Simulation summary

[r2SCAN meta-GGA] PtNa2Se2 in Cmc2_1: magnetic moment = 0.00 μB/atom
[r2SCAN meta-GGA] Cu2KTe2 in P6_3/mmc: magnetic moment = 0.00 μB/atom
[r²SCAN+rVV10] EuInBS4 in P-42c (remark: the magnetic order is undecided): magnetic moment = 0.00 μB/atom
[r2SCAN meta-GGA] Ho4OsCu3 in Cm (remark: 4f moments left out): magnetic moment = 0.00 μB/atom
[r2SCAN meta-GGA] PtHgF4 in I4/mcm: magnetic moment = 0.00 μB/atom
[r2SCAN meta-GGA] Pt5ZnSi in P4/mmm: magnetic moment = 0.00 μB/atom
[DFT (PBE)] NiCsCl3 in Pm-3m: magnetic moment = 0.00 μB/atom
[r2SCAN meta-GGA] Ir4Os2Hf2B in P4/mmm: magnetic moment = 0.00 μB/atom
[r2SCAN meta-GGA] Pd3Na2Rb4H6 in C2/m: magnetic moment = 0.00 μB/atom
[r²SCAN+rVV10] Ca2BaCl6 in C2/c: magnetic moment = 0.00 μB/atom
[r2SCAN meta-GGA] PdZrSc in I4mm: magnetic moment = 0.00 μB/atom
[r2SCAN meta-GGA] NaIr3B2 in P6/mmm: magnetic moment = 0.00 μB/atom
[r2SCAN meta-GGA] ScRuZn in Cmcm: magnetic moment = 0.08 μB/atom
[r2SCAN meta-GGA] PtGa in P63/mmc: magnetic moment = 0.00 μB/atom
[r²SCAN+rVV10] Th3Bi2O7Te2 in P-3m1: magnetic moment = 0.00 μB/atom
[r2SCAN meta-GGA] Lu3Rb2SbS4 in R-3m: magnetic moment = 0.00 μB/atom